Computed values

## (101)-oriented anatase-phase TiO2 with HCl adsorbed on its previously bare surface at an areal density of 3.4 nm⁻², removal of one surface atom as H2O(g), surface unit cell of 1.16 nm²
rev-vdW-DF2//r²SCAN+rVV10 results
remark: not checked against measurements; an upper bound
removal energy at the easiest site found, with any ligands taken from the surface: 1.23 eV

## F-adsorbed Al(111) (θ = 3.6 F/nm², initially adsorbate-free surface), removal of one surface atom as AlF3(g), surface unit cell of 0.83 nm²
rev-vdW-DF2//r²SCAN+rVV10 results
remark: not checked against measurements; a rebuilt layer, which a real surface needn't reach; an upper bound
removal energy at the easiest site found, with any ligands taken from the surface: 1.34 eV

## bare 2×2-reconstructed Si(111) containing adatoms and rest atoms, following hydrogen adsorption to 5.2 × 10¹⁴ cm⁻², removal of one surface atom as SiH(g), surface unit cell of 1.53 nm²
HSE06//r²SCAN+rVV10 results
remark: not checked against measurements; a rebuilt layer, which a real surface needn't reach; an upper bound
removal energy at the easiest site found, with any ligands taken from the surface: 4.94 eV

## H-adsorbed Mo(110) (θ = 14.3 H/nm², initially adsorbate-free surface), removal of one surface atom as Mo(g), surface unit cell of 0.84 nm²
r²SCAN+rVV10 results
remark: not checked against measurements; an upper bound
removal energy at the easiest site found, with any ligands taken from the surface: 7.76 eV

## S-covered NiAl(110) at a coverage of 4.3 S atoms/nm², starting from the clean surface, removal of one surface atom as Ni(g), surface unit cell of 0.92 nm²
RPBE//r²SCAN+rVV10 results
remark: not checked against measurements; an upper bound
removal energy at the easiest site found, with any ligands taken from the surface: 4.93 eV

## initially bare Ru(0001), after adsorbing 7.9 Cl per nm², removal of one surface atom as Ru(g), 0.76 nm² cell
RPBE//r²SCAN+rVV10 results
remark: not checked against measurements; an upper bound
removal energy at the easiest site found, with any ligands taken from the surface: 6.86 eV

## HCl-dosed SiO2 (101) surface (α-cristobalite, initially 4.9 ≡Si-OH per nm², all single silanols) after adsorption of 4.9 HCl per nm², removal of one surface atom as H2O(g), surface unit cell of 1.63 nm²
RPBE//r²SCAN+rVV10 results
remark: not checked against measurements; an upper bound
removal energy at the easiest site found, with any ligands taken from the surface: 0.67 eV

## I-adsorbed Ag(111) (θ = 10.4 I/nm², initially adsorbate-free surface), removal of one surface atom as AgI(g), surface unit cell of 0.86 nm²
RPBE//r²SCAN+rVV10 results
remark: not checked against measurements; a rebuilt layer, which a real surface needn't reach; an upper bound
removal energy at the easiest site found, with any ligands taken from the surface: 0.93 eV

## initially clean monoclinic ZrO2(-111) with 5.3 O per nm² each replaced by 2 Cl, removal of one surface atom as ZrCl4(g), surface unit cell of 1.33 nm²
r²SCAN+rVV10 results
remark: not checked against measurements; a rebuilt layer, which a real surface needn't reach; an upper bound
removal energy at the easiest site found, with any ligands taken from the surface: 1.33 eV

## bare buckled-dimer Ge(100), p(2×2) cell, following fluorine adsorption to 7.8 × 10¹⁴ cm⁻², removal of one surface atom as GeF4(g), surface unit cell of 1.28 nm²
r²SCAN+rVV10 results
remark: not checked against measurements; a rebuilt layer, which a real surface needn't reach; an upper bound
removal energy at the easiest site found, with any ligands taken from the surface: 3.25 eV

## Si0.5Ge0.5(100)-(2×1), with one H on each dimer atom, after replacing 4.9 H per nm² by Br, removal of one surface atom as SiBr(g), surface unit cell of 1.23 nm²
r²SCAN+rVV10 results
remark: not checked against measurements; an upper bound; one random arrangement of the alloy
removal energy at the easiest site found, with any ligands taken from the surface: 5.70 eV

## initially bare RuAl(110), after adsorbing 16.0 O per nm², removal of one surface atom as RuO4(g), 1.00 nm² cell
r²SCAN+rVV10 results
remark: not checked against measurements; a rebuilt layer, which a real surface needn't reach; an upper bound; r2SCAN+rVV10's magnetism here may be an artefact
removal energy at the easiest site found, with any ligands taken from the surface: 19.26 eV

## pristine GaAs(110) after adsorption of 4.4 HF/nm², removal of one surface atom as GaF3(g), surface unit cell of 1.35 nm²
RPBE//r²SCAN+rVV10 results
remark: not checked against measurements; an upper bound
removal energy at the easiest site found, with any ligands taken from the surface: 2.43 eV

## pristine AlN(10-10) after adsorption of 4.3 HCl/nm², removal of one surface atom as NH3(g), surface unit cell of 0.93 nm²
r²SCAN+rVV10 results
remark: not checked against measurements; an upper bound
removal energy at the easiest site found, with any ligands taken from the surface: 6.43 eV

## I-adsorbed Cu(100) (θ = 7.9 I/nm², initially adsorbate-free surface), removal of one surface atom as Cu(g), surface unit cell of 1.01 nm²
r²SCAN+rVV10 results
remark: not checked against measurements; a rebuilt layer, which a real surface needn't reach; an upper bound
removal energy at the easiest site found, with any ligands taken from the surface: 4.19 eV

## rearranged form of amorphous HfO2 with F, after adsorbing 3.3 HF per nm², removal of one surface atom as H2O(g), 1.20 nm² cell
RPBE//r²SCAN+rVV10 results
remark: not checked against measurements; a rebuilt layer, which a real surface needn't reach; an upper bound; one patch of a glass that a learned potential made
removal energy at the easiest site found, with any ligands taken from the surface: 0.84 eV

## initially bare W(110), after adsorbing 28.3 F per nm², removal of one surface atom as WF4(g), 0.85 nm² cell
r²SCAN+rVV10 results
remark: not checked against measurements; a rebuilt layer, which a real surface needn't reach; an upper bound
removal energy at the easiest site found, with any ligands taken from the surface: 4.41 eV

## F-containing a-Al2O3 after O → 2 F exchange at 5.4 O/nm² (rearranged structure), removal of one surface atom as AlF3(g), surface unit cell of 1.11 nm²
RPBE//r²SCAN+rVV10 results
remark: not checked against measurements; a rebuilt layer, which a real surface needn't reach; an upper bound; one patch of a glass that a learned potential made
removal energy at the easiest site found, with any ligands taken from the surface: 1.77 eV

## fluorinated wurtzite ZnO(0001), with 5.6 bridging F per nm², after adsorbing 1.8 HF per nm², removal of one surface atom as ZnF2(g), 1.08 nm² cell
rev-vdW-DF2//r²SCAN+rVV10 results
remark: not checked against measurements; a rebuilt layer, which a real surface needn't reach; an upper bound; the polar slab has an unscreened field
removal energy at the easiest site found, with any ligands taken from the surface: 3.47 eV

## Ir(111), with a quarter layer of O in fcc hollows (2×2), after adsorbing 11.8 Cl per nm², removal of one surface atom as IrCl2(g), surface unit cell of 1.02 nm²
r²SCAN+rVV10 results
remark: not checked against measurements; a rebuilt layer, which a real surface needn't reach; an upper bound; its electronic state is in doubt; r2SCAN+rVV10's magnetism here may be an artefact
removal energy at the easiest site found, with any ligands taken from the surface: 4.14 eV

## hydroxylated bixbyite In2O3(111), with 3.4 bridging OH per nm², after adsorbing 3.4 HCl per nm², removal of one surface atom as H2O(g), 1.78 nm² cell
RPBE//r²SCAN+rVV10 results
remark: not checked against measurements; a rebuilt layer, which a real surface needn't reach; an upper bound
removal energy at the easiest site found, with any ligands taken from the surface: 0.31 eV

## initially bare diamond(100), with symmetric dimers (2×1), after adsorbing 4.0 F per nm², removal of one surface atom as CF2(g), 1.01 nm² cell
RPBE//r²SCAN+rVV10 results
remark: not checked against measurements; an upper bound; its electronic state is in doubt; r2SCAN+rVV10's magnetism here may be an artefact
removal energy at the easiest site found, with any ligands taken from the surface: 7.35 eV

## Cl-substituted β-Si3N4(0001) (rearranged, initially clean, 4.0 N replaced per nm², 3 Cl per replaced N), removal of one surface atom as SiCl4(g), surface unit cell of 1.50 nm²
RPBE//r²SCAN+rVV10 results
remark: not checked against measurements; a rebuilt layer, which a real surface needn't reach; an upper bound
removal energy at the easiest site found, with any ligands taken from the surface: 0.97 eV

## Cl/NiSi(010) (coverage 14.2 atoms nm⁻², clean starting surface, Pnma cell with b shortest), removal of one surface atom as Ni(g), surface unit cell of 1.13 nm²
RPBE//r²SCAN+rVV10 results
remark: not checked against measurements; a rebuilt layer, which a real surface needn't reach; an upper bound; the starting surface has a lower form
removal energy at the easiest site found, with any ligands taken from the surface: 4.50 eV